Simulation summary

Li2WO4-IV [C2/c], (100) surface, 9.8 Å film by sX-LDA => conduction band minimum below the vacuum level 2.26 eV
Hf2 In3 Mg1 [Cmmm, No. 65], (100) surface plane, 6.2 Å thin film by GGA-PBEsol => computed VBM–CBM gap 0.00 eV
Ca1 Ge1 O6 Se1 [P312, No. 149], (11-20) surface plane, 9.8 Å thin film by HSE => conduction band minimum below the vacuum level 4.19 eV
Al8 Mo3 [C2/m, No. 12], Fe_Mo (12-fold site), 1 out of 9 by GGA-PBEsol => density of states N(E) averaged over approximately E_F ± 0.4 eV 0.227 states/eV per atom, degree of spin polarisation around E_F 1.29 %, net μ_spin per cell 1.911 μB, max. atomic spin moment m_s 1.739 μB
Hg1 P1 Sb1 [P3m1, No. 156], (11-20) surface plane, 3.8 Å thin film by EV93 => conduction band minimum below the vacuum level 3.56 eV
C3 Si1 Ta3 Ti1 [Cm, No. 8], (010) surface plane, 6.1 Å thin film by r²SCAN => density of states N(E) averaged over approximately E_F ± 0.2 eV 0.240 states/eV per atom
LaFeO3 (lanthanum orthoferrite) [Pnma, No. 62], H_O (5-fold site), 1 out of 24 by r²SCAN (remark: doubtful: the cell isn't fully relaxed) => density of states N(E) averaged over approximately E_F ± 0.4 eV 0.265 states/eV per atom, degree of spin polarisation around E_F -46.16 %, net μ_spin per cell 38.13 μB, max. atomic spin moment m_s 3.972 μB
Ag2 Ge1 Hg1 S2 Se2 [Fmm2, No. 42], (110) surface plane, 11.5 Å thin film by HSE => E_surf 0.37 J/m2
Au1 Ni2 Sn1 [I4/mmm, No. 139], As_Sn, 1 out of 8 by GGA-PBEsol => lattice constant a 5.839 angstrom, c-axis lattice parameter 6.647 angstrom, ⟨d⟩ from the doped site to its 12 NNs 2.643 angstrom, ΔV_atom/V_atom -0.596 %
TiP2O6F2 [P-3], Si substituting for P, 1 in 6 by PET-OMat-S+D3(BJ) (machine-learned potential) => ΔE_sub 0.33 eV
Ca1 O6 Pb1 Sn2 [Amm2, No. 38], O_i^{0}, cell size N_atoms = 30 by r²SCAN => computed largest energy gap near the Fermi level 1.524 eV, computed highest occupied to lowest unoccupied eigenvalue gap 1.524 eV
Al1 As1 Ga4 Sb4 [Cm, No. 8], (010) surface plane, 6.4 Å thin film by LDA => computed VBM–CBM gap 0.15 eV
wolframite-type scandium orthoniobate [P2/c, No. 13], In_Nb, 1 out of 4 by r²SCAN => lattice constant a 4.814 angstrom, b-axis lattice constant 5.756 angstrom, c-axis lattice parameter 5.184 angstrom, ⟨d⟩ from the doped site to its 6 NNs 2.143 angstrom, ΔV_atom/V_atom 2.868 %
K8Na3Tl13 [R-3m], Cs substituting for K (12-fold site), 1 in 8 by GGA-PBEsol => ΔE_sub 0.15 eV
NpOs2Si2 [I4/mmm], (100) surface, 6.2 Å film by LDA (remark: doubtful: it includes the strain energy of another functional's geometry) => E_surf 2.72 J/m2
Au1 Ga1 [Pnma, No. 62] by r²SCAN => computed VBM–CBM gap 0.00 eV; vs measured: band gap 0 eV (B31, a metal, no gap)